Calculated properties

RPA+ on r2SCAN's orbitals gives interstitial N diffusion in rutile titanium dioxide (charge state +3) (remark: this method missed its lab check) an activation energy for 3D migration of 0.94 eV. r2SCAN with HSE06 band edges gives Ge on Cd's site in Ag2CdGeS4 [Pmn21] (remark: further charges may be stable) a free-to-bound emission linewidth at 300 K (electron capture in charge state +2) of 0.42 eV. r2SCAN predicts that the (10-11) face of hexagonal BaGe3 [No. 194] (top layer 2 Ge, then Ba) has a vacuum work function of 3.57 eV. r2SCAN gives a pair made of a Li dopant on a Ga site and a N dopant on an O site in β-gallium(III) oxide [No. 12] (remark: Li_Ga–N_O(+5) has rearranged away from the named sites; the host may rearrange around Li_Ga–N_O(+5); Li_Ga–N_O(+5) may not be converged) a metastable (5+/4+) level relative to the valence band maximum of 0.06 eV. r2SCAN+rVV10 with HSE06 band edges gives an As dopant on a Te site in rhombohedral BiSiTe3 [No. 148] (in the growth regime where the defect forms most readily) an energy of defect formation with the Fermi level at the gap centre of 0.27 eV. r2SCAN predicts that a neutral vanadium-site vacancy in monoclinic LaO9V3 [No. 11] (Wyck. 4f, frac. coords [0.44, 0.57, 0.3], V-rich regime) has an E_f of 10.91 eV. r2SCAN predicts that the (110) face of orthorhombic Hf2SnY [No. 63] (top layer Hf, then Hf and Y) has a vacuum work function of 3.48 eV. r2SCAN with HSE06 band edges predicts that interstitial Li in Li3DySb2 [P-3m1] (in the growth that favours it most) has an E_f(q = +1, EF = E_VBM) of 0.62 eV and an E_f(q = 0, EF = E_VBM) of 0.74 eV. r2SCAN with HSE06 band edges gives the O self-interstitial in magnesium oxide (remark: further charges may be stable) a no. of unpaired e⁻ (charge +1) of 1, a no. of unpaired e⁻ (charge 0) of 0.00 and a no. of unpaired e⁻ (charge -2) of 0.00. HSE06 gives a Pm dopant on a Mo site in alpha-molybdenum(VI) oxide [No. 62] (remark: further charges may be stable; 4f levels left out) a (0/3-) level relative to the valence band maximum of 2.26 eV and a (0/3-) level's depth below the conduction band minimum of 1.01 eV. r2SCAN+rVV10 with HSE06 band edges gives a Ni dopant on a Be site in rhombohedral BeK4P2 [No. 166] (in the growth regime where the defect forms most readily) (remark: further charges may be stable) an energy of defect formation with the Fermi level at the gap centre of 0.27 eV. r2SCAN gives the (10-1) face of monoclinic calcium strontium orthosilicate [No. 11] (top layer Ca, then O) a surface energy of 0.61 J m-2. r2SCAN gives the (010) face of orthorhombic BaIn2Ir [No. 63] (top layer Ba, then 2 In) a surface energy of 0.65 J m-2. HSE06 gives the (0001) face of hexagonal Al2Ba5Er2O13Zr [No. 194] (top layer Al, then 3 O, from the bulk band edges) (remark: 4f levels left out) an EA of 1.58 eV. r2SCAN gives the (10-11) surface of hexagonal NiSe [P63/mmc] (ending in half a plane of Ni over Se) a surface energy of 0.70 J m-2. r2SCAN+rVV10 predicts that triclinic C7H7LaN2O8 [No. 2] has a V/N of 10.3 A^3/atom.